Ti3GeO8 in P4122 by DFT (r2SCAN) -> calculated Eg 2.89 eV
gallium sesquitelluride in Cc by hybrid DFT (HSE06) -> calculated Eg 1.37 eV [measured: Ga2Te3 (defect zincblende, F-43m): band gap = 1.35 eV]
AgAu2TaTe4 in P-42m by HSE06 with spin-orbit coupling -> calculated Eg 1.52 eV
Cs2TlInBr6 in P21/c by hybrid DFT (HSE06) -> calculated Eg 2.59 eV